Computed values

Heusler ScPd2Sn (Fm-3m), (110) surface, 11.5 Å film
functional: r2SCAN-L
density of states within about 0.2 eV of the Fermi level: 0.479 states/eV per atom

Pd2Ni2AgIn5 (P3m1), neutral V_In defect (site 4 of 5), 30-atom cell, from the pure elements
functional: hybrid DFT (HSE06)
remark: doubtful: it includes the strain energy of another functional's geometry
formation energy: 2.06 eV

CdZnO2 (Pna21)
functional: hybrid DFT (HSE06)
volume: 13.9 Å³ per atom

Ca2Nb2O7 (C2/m)
functional: hybrid DFT (HSE06)
shortest distance between two atoms: 1.820 Å